Computed values

crystal, case, functional, remark, Arrhenius activation energy of the reaction from the adsorbed state (250 °C) [eV], log10 of the rate constant of the reaction from the adsorbed state in s⁻¹ (250 °C), log10 of the reverse rate constant in s⁻¹ (250 °C), "log10 of the forward rate per site in s⁻¹, ignoring the reverse reaction (250 °C)"
"methylated amorphous SiO2 (a model of SiOCH), with 2.8 Si-CH3 and 1.4 OH per nm², carrying the product of O-H* + Ru(EtCp)2 → O-Ru(EtCp)* + EtCpH", "reaction Ru(EtCp)* + H2 → RuH* + EtCpH, 1.45 nm² supercell, gas pressure 10 Pa", transition-state theory on ωB97M-V//r²SCAN+rVV10, not checked against measurements; a lower path may exist; a spin crossing wasn't calculated; one patch of a glass that a learned potential made; the precursor's own reaction is doubtful; the slab may have a lower form, 2.05, -6.4, 12.5, -12.7